DFT results

According to r2SCAN+rVV10, C14H4S12 (P-1, triclinic) has a density of states effective mass for electrons of 3.5 m₀, a N_C (300 K) of 1.7e+20 cm^-3, an energy offset of the second conduction band from the first of 0.24 eV, a hole effective mass of 2.1 m₀, a hole DOS mass m_dh of 4.6 m₀ and a N_v at 300 K of 2.4e+20 cm^-3.
According to r2SCAN meta-GGA, SrSnV2O8 (P-3m1, trigonal) has a density of states effective mass for electrons of 10 m₀, a N_C (300 K) of 8.1e+20 cm^-3, an energy offset of the second conduction band from the first of 0.20 eV, a hole effective mass of 2.3 m₀, a hole DOS mass m_dh of 4.0 m₀ and a N_v at 300 K of 2e+20 cm^-3.
According to r2SCAN meta-GGA, open-framework Si (Si24) (Cmcm) has a density of states effective mass for electrons of 0.87 m₀, a N_C (300 K) of 2e+19 cm^-3, an energy offset of the second conduction band from the first of 0.09 eV, a hole effective mass of 0.30 m₀, a hole DOS mass m_dh of 0.81 m₀ and a N_v at 300 K of 1.8e+19 cm^-3. In experiments on Si (Fd-3m), the hole mass is 0.56 m_e (single value).
At the r2SCAN+rVV10 level, Cs2PaSeI5 (I4mm, tetragonal) shows a density of states effective mass for electrons of 26 m₀, a N_C (300 K) of 3.4e+21 cm^-3, an energy offset of the second conduction band from the first of 0.09 eV, a hole effective mass of 1.6 m₀, a hole DOS mass m_dh of 4.3 m₀ and a N_v at 300 K of 2.3e+20 cm^-3.
According to r2SCAN+rVV10, Rb2SeS (Cmcm, orthorhombic) has a density of states effective mass for electrons of 0.71 m₀, a N_C (300 K) of 1.5e+19 cm^-3, an energy offset of the second conduction band from the first of 0.11 eV, a hole effective mass of 1.2 m₀, a hole DOS mass m_dh of 1.7 m₀ and a N_v at 300 K of 5.4e+19 cm^-3.
According to r2SCAN meta-GGA, NaAgCu2F8 (I-4, tetragonal) has a density of states effective mass for electrons of 21 m₀, a N_C (300 K) of 2.4e+21 cm^-3, an energy offset of the second conduction band from the first of 0.03 eV, a hole effective mass of 2.4 m₀, a hole DOS mass m_dh of 16 m₀ and a N_v at 300 K of 1.6e+21 cm^-3.
At the r2SCAN+rVV10 level, C10H11ClN2O2S (P-1, triclinic) shows a density of states effective mass for electrons of 11 m₀, a N_C (300 K) of 8.6e+20 cm^-3, an energy offset of the second conduction band from the first of 0.00 eV, a hole effective mass of 8.4 m₀, a hole DOS mass m_dh of 9.1 m₀ and a N_v at 300 K of 6.9e+20 cm^-3.
At the r2SCAN meta-GGA level, CuFeCr4Se4S4 (F-43m, cubic) shows a density of states effective mass for electrons of 4.2 m₀, a N_C (300 K) of 2.2e+20 cm^-3, a separation between the lowest conduction band and the next one of the same spin of 0.00 eV, a ΔE from CBM to opposite-spin CBM of 0.62 eV, a hole effective mass of 0.59 m₀ and a hole DOS mass m_dh of 0.90 m₀.
According to r2SCAN+rVV10, Rb2Ce2US6 (C2/m, monoclinic) has a density of states effective mass for electrons of 7.8 m₀, a N_C (300 K) of 5.5e+20 cm^-3, a separation between the lowest conduction band and the next one of the same spin of 0.18 eV, a hole DOS mass m_dh of 25 m₀, a N_v at 300 K of 3.1e+21 cm^-3 and a VB1–VB2 splitting in the spin channel of the VBM of 0.02 eV.
According to r2SCAN meta-GGA, Li3Ce2NpS6 (C2/m, monoclinic) has a density of states effective mass for electrons of 1.2 m₀, a N_C (300 K) of 3.2e+19 cm^-3, a separation between the lowest conduction band and the next one of the same spin of 0.00 eV, a hole DOS mass m_dh of 24 m₀, a N_v at 300 K of 2.9e+21 cm^-3 and a VB1–VB2 splitting in the spin channel of the VBM of 0.02 eV.
According to r2SCAN meta-GGA, Sr2P2S6 (P21/c, monoclinic) has a density of states effective mass for electrons of 2.5 m₀, a N_C (300 K) of 9.7e+19 cm^-3, an energy offset of the second conduction band from the first of 0.05 eV, a hole effective mass of 2.3 m₀, a hole DOS mass m_dh of 3.6 m₀ and a N_v at 300 K of 1.7e+20 cm^-3.
At the r2SCAN+U level, KNa2Ni2O4 (P21/c, monoclinic) shows a density of states effective mass for electrons of 19 m₀, a N_C (300 K) of 2.1e+21 cm^-3, a separation between the lowest conduction band and the next one of the same spin of 0.00 eV, a ΔE from CBM to opposite-spin CBM of 0.34 eV, a hole effective mass of 5.3 m₀ and a hole DOS mass m_dh of 11 m₀.
According to r2SCAN+rVV10, AlSiAsS (P3m1, trigonal) has a density of states effective mass for electrons of 1.4 m₀, a N_C (300 K) of 4.2e+19 cm^-3, an energy offset of the second conduction band from the first of 0.62 eV, a hole effective mass of 0.55 m₀, a hole DOS mass m_dh of 1.3 m₀ and a N_v at 300 K of 3.7e+19 cm^-3.
According to r2SCAN+rVV10, In2Te2Se (Cc) has a density of states effective mass for electrons of 0.15 m₀, a N_C (300 K) of 1.5e+18 cm^-3, an energy offset of the second conduction band from the first of 0.13 eV, a hole effective mass of 0.67 m₀, a hole DOS mass m_dh of 1.2 m₀ and a N_v at 300 K of 3.1e+19 cm^-3.
At the r2SCAN+rVV10 level, PdGa2I8 (C2/m) shows a density of states effective mass for electrons of 6.7 m₀, a N_C (300 K) of 4.4e+20 cm^-3, an energy offset of the second conduction band from the first of 1.18 eV, a hole effective mass of 1.4 m₀, a hole DOS mass m_dh of 2.7 m₀ and a N_v at 300 K of 1.1e+20 cm^-3.
At the r2SCAN meta-GGA level, Mg2GeO4 (Imma, orthorhombic) shows a density of states effective mass for electrons of 0.34 m₀, a N_C (300 K) of 5e+18 cm^-3, an energy offset of the second conduction band from the first of 1.59 eV, a hole effective mass of 4.1 m₀, a hole DOS mass m_dh of 7.5 m₀ and a N_v at 300 K of 5.2e+20 cm^-3.
At the r2SCAN+rVV10 level, YAgTeSe (Cmm2, orthorhombic) shows a density of states effective mass for electrons of 0.64 m₀, a N_C (300 K) of 1.3e+19 cm^-3, an energy offset of the second conduction band from the first of 0.55 eV, a hole effective mass of 0.49 m₀, a hole DOS mass m_dh of 0.50 m₀ and a N_v at 300 K of 8.8e+18 cm^-3.
At the r2SCAN meta-GGA level, hexagonal NdPO4 shows a density of states effective mass for electrons of 0.83 m₀, a N_C (300 K) of 1.9e+19 cm^-3, an energy offset of the second conduction band from the first of 0.57 eV, a hole effective mass of 4.1 m₀, a hole DOS mass m_dh of 4.1 m₀ and a N_v at 300 K of 2.1e+20 cm^-3.
According to r2SCAN+rVV10, C9H10O4 (P-1, triclinic) has a density of states effective mass for electrons of 7.0 m₀, a N_C (300 K) of 4.7e+20 cm^-3, an energy offset of the second conduction band from the first of 0.01 eV, a hole effective mass of 5.4 m₀, a hole DOS mass m_dh of 7.4 m₀ and a N_v at 300 K of 5e+20 cm^-3.
At the r2SCAN+rVV10 level, Rb2PdSe16 (P-4b2, tetragonal) shows a density of states effective mass for electrons of 1.0 m₀, a N_C (300 K) of 2.5e+19 cm^-3, an energy offset of the second conduction band from the first of 0.00 eV, a hole effective mass of 1.0 m₀, a hole DOS mass m_dh of 2.4 m₀ and a N_v at 300 K of 9.2e+19 cm^-3.
At the r2SCAN+rVV10 level, Tl4TeBr2 (I-42d, tetragonal) shows a density of states effective mass for electrons of 0.70 m₀, a N_C (300 K) of 1.5e+19 cm^-3, an energy offset of the second conduction band from the first of 0.60 eV, a hole effective mass of 1.3 m₀, a hole DOS mass m_dh of 3.2 m₀ and a N_v at 300 K of 1.4e+20 cm^-3.
At the r2SCAN+U level, Ba4CoRe2O12 (R-3m, rhombohedral) shows a density of states effective mass for electrons of 1.9 m₀, a N_C (300 K) of 6.4e+19 cm^-3, a separation between the lowest conduction band and the next one of the same spin of 0.09 eV, a ΔE from CBM to opposite-spin CBM of 0.08 eV, a hole effective mass of 3.7 m₀ and a hole DOS mass m_dh of 6.2 m₀.
At the r2SCAN+U level, Mn5Ti(PO4)6 (P1, triclinic) shows a density of states effective mass for electrons of 1.4 m₀, a N_C (300 K) of 4.3e+19 cm^-3, a separation between the lowest conduction band and the next one of the same spin of 0.21 eV, a ΔE from CBM to opposite-spin CBM of 0.78 eV, a hole effective mass of 3.2 m₀ and a hole DOS mass m_dh of 2.3 m₀.
At the r2SCAN meta-GGA level, YOF (Pbca, orthorhombic) shows a density of states effective mass for electrons of 1.9 m₀, a N_C (300 K) of 6.8e+19 cm^-3, an energy offset of the second conduction band from the first of 0.07 eV, a hole effective mass of 1.8 m₀, a hole DOS mass m_dh of 4.5 m₀ and a N_v at 300 K of 2.4e+20 cm^-3.
At the r2SCAN meta-GGA level, VCrGa (I4mm, tetragonal) shows a density of states effective mass for electrons of 6.1 m₀, a N_C (300 K) of 3.7e+20 cm^-3, a separation between the lowest conduction band and the next one of the same spin of 0.52 eV, a ΔE from CBM to opposite-spin CBM of 0.15 eV, a hole effective mass of 2.0 m₀ and a hole DOS mass m_dh of 2.1 m₀.
At the r2SCAN meta-GGA level, CuPO3 (R-3, rhombohedral) shows a density of states effective mass for electrons of 0.95 m₀, a N_C (300 K) of 2.3e+19 cm^-3, an energy offset of the second conduction band from the first of 0.68 eV, a hole effective mass of 30 m₀, a hole DOS mass m_dh of 25 m₀ and a N_v at 300 K of 3.1e+21 cm^-3.
According to r2SCAN+rVV10, C12H15ClN2O2S (P-1, triclinic) has a density of states effective mass for electrons of 5.0 m₀, a N_C (300 K) of 2.8e+20 cm^-3, an energy offset of the second conduction band from the first of 0.17 eV, a hole effective mass of 16 m₀, a hole DOS mass m_dh of 15 m₀ and a N_v at 300 K of 1.4e+21 cm^-3.
At the r2SCAN meta-GGA level, BaAl2GeO6 (C2/c, monoclinic) shows a density of states effective mass for electrons of 0.43 m₀, a N_C (300 K) of 7.1e+18 cm^-3, an energy offset of the second conduction band from the first of 1.97 eV, a hole effective mass of 2.5 m₀, a hole DOS mass m_dh of 2.3 m₀ and a N_v at 300 K of 8.6e+19 cm^-3.
According to r2SCAN meta-GGA, Sc2(CO3)3 (I213, cubic) has a density of states effective mass for electrons of 19 m₀, a N_C (300 K) of 2.2e+21 cm^-3, an energy offset of the second conduction band from the first of 0.00 eV, a hole effective mass of 23 m₀, a hole DOS mass m_dh of 26 m₀ and a N_v at 300 K of 3.2e+21 cm^-3.
According to r2SCAN+rVV10, C24H18CuN2O8 (P-1) has a density of states effective mass for electrons of 12 m₀, a N_C (300 K) of 1.1e+21 cm^-3, a separation between the lowest conduction band and the next one of the same spin of 0.32 eV, a ΔE from CBM to opposite-spin CBM of 0.29 eV, a hole effective mass of 17 m₀ and a hole DOS mass m_dh of 6.7 m₀.
At the r2SCAN+U level, ZnNiAs2O7 (P21/c, monoclinic) shows a density of states effective mass for electrons of 0.35 m₀, a N_C (300 K) of 5.3e+18 cm^-3, a separation between the lowest conduction band and the next one of the same spin of 0.79 eV, a hole effective mass of 7.1 m₀, a hole DOS mass m_dh of 4.6 m₀ and a N_v at 300 K of 2.4e+20 cm^-3.
At the r2SCAN+rVV10 level, Zr6CI12 (R-3, rhombohedral) shows a density of states effective mass for electrons of 3.6 m₀, a N_C (300 K) of 1.7e+20 cm^-3, an energy offset of the second conduction band from the first of 0.05 eV, a hole effective mass of 1.7 m₀, a hole DOS mass m_dh of 5.0 m₀ and a N_v at 300 K of 2.8e+20 cm^-3.